Compound  Space group  Method  Bulk modulus B$_0$ [GPa]
Sc$_{31}$CrAg$_{32}$  Im$\bar{3}$m  r2SCAN  89
BaBi$_2$O$_6$  P$\bar{3}$1m  r2SCAN  77
Sr$_8$PtSi$_2$O$_{14}$  C2  r2SCAN  92
calcite-type GaBO$_3$  -  PBEsol  203
LiCeO2  P21/c  r2SCAN  109
Hf7TaO16  P1  r2SCAN  233
Ti$_6$BN$_3$  P2$_1$/m  r2SCAN  210
LuAgSn  P-62m  r2SCAN  84
La$_2$Pd$_2$Ge  C2/c  r2SCAN  88
Mn$_2$Co$_3$Al  Cmmm  r2SCAN  197
Zr$_5$SiSb$_2$  I4/mcm  r2SCAN+rVV10  126
Sc$_5$Si$_2$Te$_2$  Cmce  r2SCAN  76